Relaxed structures from a DFT study of these cases:
- the reaction O(surface) + 2 HBr(g) → 2 Br(surface) + H2O(g) on initially bare amorphous HfO2, after replacing 0.8 O per nm² by 2 Br each
- the reaction O(surface) + Br2(g) → 2 Br(surface) + 1/2 O2(g) on initially bare amorphous HfO2, after replacing 0.8 O per nm² by 2 Br each
- the reaction O(surface) + 2 HBr(g) → 2 Br(surface) + H2O(g) on initially bare amorphous HfO2, after replacing 2.5 O per nm² by 2 Br each
- the reaction O(surface) + Br2(g) → 2 Br(surface) + 1/2 O2(g) on initially bare amorphous HfO2, after replacing 2.5 O per nm² by 2 Br each
- the removal of one surface atom as HfBr4(g) on initially bare amorphous HfO2, after replacing 2.5 O per nm² by 2 Br each
- the reaction O(surface) + 2 HBr(g) → 2 Br(surface) + H2O(g) on initially bare amorphous HfO2, after replacing 5.0 O per nm² by 2 Br each
- the reaction O(surface) + Br2(g) → 2 Br(surface) + 1/2 O2(g) on initially bare amorphous HfO2, after replacing 5.0 O per nm² by 2 Br each
- the removal of one surface atom as HfBr4(g) on initially bare amorphous HfO2, after replacing 5.0 O per nm² by 2 Br each

They can include metastable forms and reference structures, such as a clean host or a free molecule. Learned potentials proposed many of the starting structures, and made any amorphous part.

The surface at one coverage (Br2H6Hf28O58), relaxed in r2SCAN+rVV10 with the first 49 atoms held:
94
Lattice="11.0452 0 0 -0.3012 10.8186 0 0 0 31" pbc="T T F"
H 3.936 6.808 2
O 4.147 7.473 2.655
H 0.503 1.544 3.021
H 2.618 3.776 3.005
O 1.034 0.885 3.479
O 1.971 3.436 3.627
H 6.892 8.544 3.691
O 1.544 9.102 3.869
O 9.528 8.735 4.066
Hf 3.057 7.979 4.209
H 4.377 10.627 4.22
O 2.018 6.307 4.3
O 4.565 9.685 4.311
O 6.901 8.257 4.61
Hf -0.088 9.996 4.559
O 10.165 4.413 4.75
Hf 2.333 1.742 4.914
O 4.261 1.958 4.916
Hf 1.026 4.792 4.981
H 6.879 6.044 4.958
O 9.872 0.572 5.287
O 6.962 5.309 5.578
O 7.571 2.533 5.751
Hf 8.725 8.243 5.782
O 1.72 0.124 5.932
Hf 5.617 9.168 6.042
O 1.548 3.061 6.129
Hf 8.717 4.309 6.109
O 3.958 7.954 6.117
Hf 5.618 2.347 6.356
O 9.403 6.454 6.389
O 10.53 9.066 6.431
O 5.564 0.263 6.567
Hf 8.797 1.012 6.78
O 7.66 9.826 6.836
O 0.983 5.385 6.872
O 5.046 4.194 6.951
O 6.887 7.56 6.973
O 9.74 2.813 7.215
Hf 6.206 5.764 7.69
O 1.466 8.172 7.661
Hf 0.733 10.249 7.7
Hf -0.152 6.857 7.828
Hf 0.517 3.438 7.92
O 7.726 4.499 7.956
O 4.279 2.079 8.061
O 6.846 1.814 8.203
Hf 3.387 7.977 8.179
O 5.192 9.052 8.168
O 9.928 0.172 8.297
O 4.165 6.143 8.289
O 0.973 1.475 8.358
O 10.325 5.043 8.616
O 2.809 10.198 8.571
Hf 5.121 0.292 8.665
Hf 7.39 8.73 8.744
Hf 4.019 3.981 8.766
O 9.426 8.075 8.844
O 2.043 4.018 9.133
O 6.777 6.907 9.41
Hf 7.486 3.153 9.61
O 5.789 4.464 9.606
O 6.659 10.443 9.596
O 0.475 9.912 9.716
O 0.506 6.821 9.933
Hf 10.749 1.041 10.018
O -0.053 3.112 10.2
O 3.087 8.13 10.252
O 8.743 1.656 10.39
O 4.437 0.21 10.609
O 3.876 2.83 10.591
Hf 10.425 5.142 10.607
O 8.429 4.731 10.672
Hf 10.286 8.545 10.8
Hf 2.269 10.061 10.751
O 7.957 8.668 10.942
Hf 1.965 3.244 11.009
O 3.442 5.279 10.955
O 1.579 1.218 11.073
Hf 7.623 6.558 11.184
O 6.363 2.708 11.252
Hf 7.694 10.766 11.265
Hf 2.116 6.769 11.444
O 9.725 10.448 11.43
Hf 5.072 4.388 11.742
O 9.622 6.779 11.67
O 1.008 4.919 11.807
O 1.048 8.594 11.796
Hf 5.051 1.4 12.154
O 6.292 5.842 12.342
O 6.688 0.372 12.614
O 4.476 3.08 13.083
Br 2.992 10.594 13.399
Br 3.122 6.814 13.772

The surface at one coverage (Br6H6Hf28O56), relaxed in r2SCAN+rVV10 with the first 49 atoms held:
96
Lattice="11.0452 0 0 -0.3012 10.8186 0 0 0 31" pbc="T T F"
H 3.936 6.808 2
O 4.147 7.473 2.655
H 0.503 1.544 3.021
H 2.618 3.776 3.005
O 1.034 0.885 3.479
O 1.971 3.436 3.627
H 6.892 8.544 3.691
O 1.544 9.102 3.869
O 9.528 8.735 4.066
Hf 3.057 7.979 4.209
H 4.377 10.627 4.22
O 2.018 6.307 4.3
O 4.565 9.685 4.311
O 6.901 8.257 4.61
Hf -0.088 9.996 4.559
O 10.165 4.413 4.75
Hf 2.333 1.742 4.914
O 4.261 1.958 4.916
Hf 1.026 4.792 4.981
H 6.879 6.044 4.958
O 9.872 0.572 5.287
O 6.962 5.309 5.578
O 7.571 2.533 5.751
Hf 8.725 8.243 5.782
O 1.72 0.124 5.932
Hf 5.617 9.168 6.042
O 1.548 3.061 6.129
Hf 8.717 4.309 6.109
O 3.958 7.954 6.117
Hf 5.618 2.347 6.356
O 9.403 6.454 6.389
O 10.53 9.066 6.431
O 5.564 0.263 6.567
Hf 8.797 1.012 6.78
O 7.66 9.826 6.836
O 0.983 5.385 6.872
O 5.046 4.194 6.951
O 6.887 7.56 6.973
O 9.74 2.813 7.215
Hf 6.206 5.764 7.69
O 1.466 8.172 7.661
Hf 0.733 10.249 7.7
Hf -0.152 6.857 7.828
Hf 0.517 3.438 7.92
O 7.726 4.499 7.956
O 4.279 2.079 8.061
O 6.846 1.814 8.203
Hf 3.387 7.977 8.179
O 5.192 9.052 8.168
O 9.924 0.146 8.269
O 0.965 1.439 8.304
O 4.206 6.12 8.304
O 10.315 5.058 8.644
O 2.813 10.195 8.56
Hf 5.138 0.303 8.661
Hf 7.39 8.711 8.723
O 9.397 8.073 8.799
Hf 4.045 4.007 8.853
O 2.125 3.837 9.195
O 6.752 6.87 9.383
O 6.669 10.422 9.53
Hf 7.429 3.119 9.626
O 0.436 9.87 9.696
O 5.751 4.309 9.93
O 0.434 6.87 9.905
Hf 10.751 1.045 9.965
O -0.028 3.115 10.027
O 8.817 1.727 10.216
O 3.051 8.161 10.217
O 4.386 0.184 10.625
O 8.322 4.712 10.703
Hf 10.333 5.057 10.652
Hf 10.179 8.552 10.745
Hf 2.213 10.045 10.723
O 3.436 5.489 10.751
O 7.933 8.673 10.864
O 1.609 1.147 10.989
O 6.485 1.749 11.018
O 3.913 2.932 11.001
Hf 7.937 0.135 11.151
Hf 1.779 3.158 11.185
Hf 7.58 6.589 11.157
Hf 1.969 6.847 11.332
O 9.615 10.479 11.312
O 9.574 6.776 11.64
O 1.041 5.048 11.667
O 0.982 8.602 11.804
Hf 4.718 4.857 12.032
Hf 4.825 1.476 12.071
O 6.11 6.175 12.297
Br 10.452 2.864 12.856
Br 2.951 10.499 13.368
Br 6.436 10.501 13.402
Br 6.282 3.283 13.614
Br 3.34 6.701 13.621
Br 2.912 3.223 13.668

The surface at one coverage (Br12H6Hf28O53), relaxed in r2SCAN+rVV10 with the first 49 atoms held:
99
Lattice="11.0452 0 0 -0.3012 10.8186 0 0 0 31" pbc="T T F"
H 3.936 6.808 2
O 4.147 7.473 2.655
H 0.503 1.544 3.021
H 2.618 3.776 3.005
O 1.034 0.885 3.479
O 1.971 3.436 3.627
H 6.892 8.544 3.691
O 1.544 9.102 3.869
O 9.528 8.735 4.066
Hf 3.057 7.979 4.209
H 4.377 10.627 4.22
O 2.018 6.307 4.3
O 4.565 9.685 4.311
O 6.901 8.257 4.61
Hf -0.088 9.996 4.559
O 10.165 4.413 4.75
Hf 2.333 1.742 4.914
O 4.261 1.958 4.916
Hf 1.026 4.792 4.981
H 6.879 6.044 4.958
O 9.872 0.572 5.287
O 6.962 5.309 5.578
O 7.571 2.533 5.751
Hf 8.725 8.243 5.782
O 1.72 0.124 5.932
Hf 5.617 9.168 6.042
O 1.548 3.061 6.129
Hf 8.717 4.309 6.109
O 3.958 7.954 6.117
Hf 5.618 2.347 6.356
O 9.403 6.454 6.389
O 10.53 9.066 6.431
O 5.564 0.263 6.567
Hf 8.797 1.012 6.78
O 7.66 9.826 6.836
O 0.983 5.385 6.872
O 5.046 4.194 6.951
O 6.887 7.56 6.973
O 9.74 2.813 7.215
Hf 6.206 5.764 7.69
O 1.466 8.172 7.661
Hf 0.733 10.249 7.7
Hf -0.152 6.857 7.828
Hf 0.517 3.438 7.92
O 7.726 4.499 7.956
O 4.279 2.079 8.061
O 6.846 1.814 8.203
Hf 3.387 7.977 8.179
O 5.192 9.052 8.168
O 10.006 0.214 8.182
O 0.995 1.497 8.384
O 4.185 6.137 8.366
O 2.77 10.2 8.563
Hf 5.081 0.278 8.66
O 10.33 5.045 8.672
O 9.398 8.005 8.711
Hf 4.076 3.962 8.829
Hf 7.425 8.83 8.763
O 2.106 4.038 9.161
O 6.838 7.002 9.484
Hf 7.427 3.109 9.575
O 5.88 4.455 9.635
O 0.338 9.94 9.736
O 6.439 10.425 9.695
Hf 10.719 1.034 9.953
O 0.357 6.9 10.005
O -0.066 3.107 10.168
O 2.94 8.165 10.232
O 8.792 1.643 10.316
O 8.601 9.675 10.327
O 4.293 0.282 10.604
O 3.826 2.959 10.7
O 8.34 4.546 10.74
Hf 10.31 5.137 10.654
Hf 10.169 8.469 10.718
Hf 2.179 10.067 10.734
O 1.554 1.176 11.03
O 6.371 1.947 10.985
Hf 1.857 3.191 11.083
Hf 7.186 6.13 11.223
Hf 7.719 0.257 11.31
O 9.148 6.805 11.391
O 1.139 5.062 11.555
Hf 1.947 6.956 11.59
Br 4.384 5.906 11.761
O 0.907 8.667 11.788
Hf 4.662 1.642 11.976
Br 6.622 8.547 12.472
Br 9.821 10.764 12.672
Br 10.106 3.551 13.216
Br 3.102 10.347 13.267
Br 2.937 3.001 13.582
Br 6.647 0.987 13.742
Br 6.944 5.006 13.675
Br 1.93 6.87 14.117
Hf 9.249 4.867 15.301
Br 9.255 7.322 15.316
Br 0.282 4.372 16.525
Br 7.685 3.848 16.902
